First-principles data

Formula & Symmetry & Method & Shear modulus [GPa] & Young's modulus [GPa] \\
\hline
Ta7Mo & Im-3m, No. 229 & DFT (r2SCAN) & 66 & 180 \\
SrAg9Ga2 & I41/amd, No. 141 & DFT (r2SCAN) & 19 & 52 \\
Cs8Cu16PtV7Se32 & P1 & r2SCAN+rVV10 & 10 & 26 \\
HfTa2 & P63/mmc, No. 194 & DFT (r2SCAN) & 30 & 84 \\